DFT results

We ran r²SCAN on r²SCAN+rVV10 geometries on a surface Pt atom (bonded to 9 Pt, and to O of the adsorbate; 0.1 Å above the adsorbate-free surface's top heavy atom) beside the adsorbed product of the step AlMe2(OiPr) → AlMe(OiPr)* + Me* on clean Pt(111) surface (coverage 0.94 per nm²) (remark: the program warned about the relaxation's electronic state; the product may have lower forms) and found that its initial-state Bader charge of Pt (no core hole) is 0.12 e and its Bader charge of Pt with the core hole (hole charge included) is 0.14 e.
When a Pt atom (in C8H13Pt; bonded to 7 C, and to 3 Cu of the surface) of the adsorbed product of the step Pt(MeCp)Me3 → Pt(MeCp)Me2* + Me* on clean Cu(111) surface (coverage 1.14 per nm²) is calculated with r²SCAN on r²SCAN+rVV10 geometries (remark: the product may have lower forms), the initial-state Bader charge of Pt (no core hole) is 0.16 e, the Bader charge of Pt with the core hole (hole charge included) is 0.22 e and the Bader electron gain ΔN of the adsorbate in response to core ionization (overestimates the transferred charge) is 0.77.
When Pt on Ta's site in amorphous Ta40W35Si25 (mean over sites) is calculated with r2SCAN (remark: a learned potential made the glass), the q_Bader(Pt) is -1.32 e, the V_Bader(Pt) is 19.6 Å^3, the magnetic moment of Pt is 0 μB and the nearest-neighbor distance of Pt is 2.46 Å.
When an extra Pt atom in amorphous Ta39Al14N47 (relaxed from the largest voids, mean over sites) is calculated with r2SCAN (remark: a learned potential made the glass), the Pt Bader charge at the local minimum is -1.89 e, the V_Bader(Pt) at the energy minimum is 23.8 Å^3, the local magnetic moment of Pt in the relaxed position is 0 μB and the d_NN of Pt at its relaxed site is 2.34 Å.
We ran r2SCAN on migration of the platinum interstitial in cubic CZr (space group Fm-3m, No. 225) and found that its Q_B(Pt, TS) from Bader charge analysis is -0.54 e, its m_Pt at the TS is 0 μB, its relaxation volume ΔV_rel at the transition state is 27.2 Å^3, its closest Pt-C contact in the saddle-point configuration is 1.97 Å and its closest Pt-Zr contact in the saddle-point configuration is 2.23 Å.
When substitutional Pt on the Zr site in amorphous ZrB2 (mean over sites) is calculated with r2SCAN (remark: a learned potential made the glass), the q_Bader(Pt) is -0.78 e, the V_Bader(Pt) is 19.9 Å^3, the magnetic moment of Pt is 0 μB and the nearest-neighbor distance of Pt is 2.20 Å.
When platinum diffusion via vacancies in cubic AlOs (space group Pm-3m, No. 221) (on Al's site, paired with a vacancy of Al) is calculated with r2SCAN (remark: in the lowest pair an atom of Os has filled the Al vacancy and left its own site empty), the Bader charge of Pt in the lowest-energy configuration is -0.63 e, the μ(Pt) in the lowest-energy state is 0 μB, the ΔV_rel (ground state) is 0.5 Å^3, the d_min(Pt-Os) in the lowest-energy configuration is 2.59 Å and the d_min(Pt-Al) in the lowest-energy configuration is 2.81 Å.